First-principles data

With r²SCAN+rVV10, we obtain for the (110) face of BaCuN (Cmcm) a surface formation energy of 0.52 J/m².